DFT results

* Cs₂Ba₂SrO₄ (R3̄m): HSE calculated minimum direct band gap 2.86 eV, calculated band gap with SOC 2.60 eV
* Co₂O₃ (C2/m): r²SCAN+U+rVV10 calculated band-gap energy 1.8 eV; vs experimental value: Co2O3 (phase not stated): band gap 1.8 eV (approximate value)
* Sc₄C₂SCl (R3̄m): r²SCAN formation energy per atom -1.5 eV/atom
* NiAl₆TiO₁₂ (P1̄): HSE calculated band-gap energy 4.2 eV
* Li₄Sr₂CaGe₂N₆ (Cm), (111̄) face: r²SCAN (remark: may be polar) surface energy σ 1.0 J/m^2
* BaIr₂P₂ (C2/c): r²SCAN magnetic moment per atom 0.0 Bohr magnetons per atom
* MnFe3AuN4 (Cm): r²SCAN magnetic moment per atom 0.0 Bohr magnetons per atom
* InPO₄ (Imma): HSE calculated minimum direct band gap 5.23 eV, calculated band gap with SOC 5.15 eV; vs experimental value: InPO4 (orthorhombic, Cmcm): band gap 4.5 eV
* TiCoGe (F4̄3m): r²SCAN bulk modulus K 159 GPa
* Mg2Pt3O6(OH)4 (R-3): r²SCAN bulk modulus K 48 GPa
* Zr₇Ni₈AlAs₈ (Pm): r²SCAN magnetic moment per atom 0.0 Bohr magnetons per atom
* BaPd (P63/mmc): GGA-PBEsol magnetic moment per atom 0.0 Bohr magnetons per atom